Simulation summary

[r2SCAN] V₂FeRu in Pmmm, no. 47, superlattice, 3/3 stacking (remark: doubtful): N(E) within ~0.4 eV of EF = 1.006 states/eV per atom, degree of spin polarisation around EF = 7.06 %, largest on-site spin moment = 2.140 μB